monoclinic Rh₇Si₆Te₈ (space group P2₁/c)
functional: r2SCAN+rVV10
average volume per atom: 19.4 Å3/atom